- Ag2In4Ga in C2/m: r²SCAN resistivity–mean free path product along the worst axis 15.3 ×10⁻¹⁶ Ω m²